Calculated properties

Crystal & Symmetry & Case & Method & Average DOS within approximately ±0.2 eV of the Fermi level [states/eV per atom] \\
\hline
SnPbCdSe$_3$ & P3m1 & at the lattice parameters of MgPbSnSe$_3$ & DFT (PBEsol) & 0.022 \\